Task: estimate the DFT (PBEsol) result for LiAg2NbSe4 (No. 111).
Answer: directionally averaged hole effective mass (harmonic mean) 0.691 mₑ, GH 8.25 GPa, modulus of elasticity (Hill average) 21.50 GPa, C11 55.29 GPa and C12 9.45 GPa

Task: estimate the DFT-LDA result for BiSF (P63mc).
Answer: directionally averaged hole effective mass (harmonic mean) 0.686 mₑ

Task: estimate the HISS result for carbon diselenide (No. 136) (remark: doubtful).
Answer: directionally averaged hole effective mass (harmonic mean) 0.925 mₑ

Q: What does rev-vdW-DF2 give for H2InCl5 (No. 1) (in the H2GaCl5 lattice)?
A: The directionally averaged hole effective mass (harmonic mean) is 1.474 mₑ.

Q: What does r²SCAN+rVV10 give for monosilane (No. 15)?
A: The directionally averaged hole effective mass (harmonic mean) is 1.578 mₑ and the median photon energy of the optical transitions is 9.104 eV.

Q: What does rMGGAC give for Cs3KAg2Sb2 (No. 6)?
A: The directionally averaged hole effective mass (harmonic mean) is 2.360 mₑ.

Task: estimate the DFT-LDA result for GeBi2Te4 (No. 166) (-1.2% uniaxial deformation along [11-20]).
Answer: directionally averaged hole effective mass (harmonic mean) 0.054 mₑ, E_strained − E_unstrained 0.921 meV/atom and uniaxial normal stress (compression negative) -0.784 GPa

Q: What does HSE06 hybrid DFT give for Rb3NaAu2Sb2 (No. 6) (in the K3NaAu2Sb2 lattice) (remark: doubtful)?
A: The directionally averaged hole effective mass (harmonic mean) is 1.392 mₑ.

Task: estimate the MS0 result for Pb2SnZnS4 (No. 6) (at 4 GPa).
Answer: directionally averaged hole effective mass (harmonic mean) 0.444 mₑ

Task: estimate the TASK result for oxygen (No. 12) (at 1.5 GPa) (remark: doubtful).
Answer: directionally averaged hole effective mass (harmonic mean) 1.847 mₑ

Q: What does mTASK give for Sn2Zr2S7Se (No. 156)?
A: The directionally averaged hole effective mass (harmonic mean) is 0.383 mₑ and the median photon energy of the optical transitions is 6.278 eV.

Task: estimate the r2SCAN meta-GGA result for YGaF6 (No. 225) (remark: doubtful).
Answer: directionally averaged hole effective mass (harmonic mean) 3.837 mₑ